Simulation summary

r2SCAN molecular dynamics predicts that one impact of a neutral 25 eV Ar atom on α-quartz SiO2(0001) with 9.7 geminal silanols per nm², after 6.3 exchanges per nm² of OH for Cl (incident along the normal, on a line that passes 1.52 Å from Cl 0.7 Å above the top and 1.33 Å from O 2.2 Å below the top, slab at 0 K, depths below the host's highest atom, negative above it) (remark: one trajectory, not a mean) has a nearest-neighbor distance of the projectile at t = 1.2 fs of 3.68 Å, a nearest-neighbor distance of the projectile at t = 7.1 fs of 3.10 Å, a nearest-neighbor distance of the projectile at t = 13 fs of 2.56 Å, a nearest-neighbor distance of the projectile at t = 19 fs of 2.13 Å, a nearest-neighbor distance of the projectile at t = 25.2 fs of 1.94 Å and a nearest-neighbor distance of the projectile at t = 32.1 fs of 2.19 Å.
r2SCAN molecular dynamics gives one impact of a neutral 25 eV Ar atom on Si0.5Ge0.5(100)-2×1 passivated with one hydrogen atom per dimer atom (θ = 0°, impact point 0.1 Å from the uppermost Si atom, impact parameter 0.50 Å to an H at +1.4 Å and 0.10 Å to an Si at 0 Å relative to the top, Ts = 0 K, depth positive below the highest host atom, negative above) (remark: one trajectory, not a mean) a nearest-neighbor distance of the projectile at t = 33.4 fs of 1.59 Å, a nearest-neighbor distance of the projectile at t = 67.3 fs of 2.77 Å, a nearest-neighbor distance of the projectile at t = 143.3 fs of 3.68 Å, a nearest-neighbor distance of the projectile at t = 212.4 fs of 2.88 Å, a nearest-neighbor distance of the projectile at t = 329.6 fs of 2.63 Å and a nearest-neighbor distance of the projectile at t = 405.4 fs of 3.23 Å.
r2SCAN molecular dynamics gives one impact of a neutral 15 eV Ar atom on GaN(0001) carrying 3 Cl per 4 outermost Ga (incident along the surface normal, impact point 0.1 Å from the centre of the widest gap among the topmost atoms, path 0.89 Å from Ga at 0.1 Å below the top and 0.96 Å from N at 0.7 Å below the top, substrate at 0 K, depths relative to the highest host atom, positive downward) (remark: one trajectory, not a mean) a nearest-neighbor distance of the projectile at t = 53.5 fs of 1.81 Å, a nearest-neighbor distance of the projectile at t = 59.1 fs of 1.93 Å, a nearest-neighbor distance of the projectile at t = 101.2 fs of 2.54 Å, a nearest-neighbor distance of the projectile at t = 143.3 fs of 3.17 Å, a nearest-neighbor distance of the projectile at t = 162.9 fs of 3.25 Å and a nearest-neighbor distance of the projectile at t = 202.2 fs of 3.94 Å.